vdW-DF2 predicts that adsorbed H2S on bare Ni(100) (adsorbed without dissociation, 1.04/nm²) (remark: at best metastable, as a reacted form is lower in r2SCAN+rVV10) has a shortest S(adsorbate)-Ni(surface) bond length of 2.27 Å.
LAK on r²SCAN geometries gives an O atom (bonded to 1 In, 1 Ga and 1 Zn; 3.66 Å from the defect) at interstitial H (charge +1; as a hydroxyl; nearest metals Ga at 2.4 Å, In at 2.6 Å, In at 2.9 Å, In at 2.9 Å and In at 3.1 Å) in amorphous In-Ga-Zn oxide (In:Ga:Zn = 3:2:1) (remark: such values missed their lab check; a learned potential made the glass; includes a lasting rearrangement of the glass) a ¹⁷O quadrupolar coupling constant C_Q of 4.93 MHz.
transition-state theory on optB88-vdW//r²SCAN+rVV10 gives the reaction SiMe3(NHSiMe3) → C6H18NSi2* + H* (by C-H scission, with the H going to the surface's N; SiMe3(NHSiMe3) = hexamethyldisilazane) on clean TiN (100) facet (in-plane cell area 1.16 nm², pressure of the gas 10 Pa) (remark: r2SCAN+rVV10 missed its lab check on sticking probabilities; with estimated vibrations) a decadic logarithm of the rate coefficient in s⁻¹ for reaction out of the adsorbed state at 250 °C of 1.0.
HSE06-D3(BJ)//r²SCAN+rVV10 gives the reaction SiH2Cl2(g) → SiH2Cl* + Cl* (dissociative adsorption; SiH2Cl goes to the Si atom and Cl to the Ge atom) at neighbouring atoms of two dimers in one row (bare Si and bare Ge) on otherwise H-terminated Si(001)-(2×1) (lateral cell area of 2.36 nm²) (remark: not checked against measurements) a ΔE_ads before reaction (negative if bound) of -0.55 eV, a reaction energy from separated reactants to product of -2.16 eV and an energy of reaction from isolated reactants to product, at the best site identified of -2.59 eV.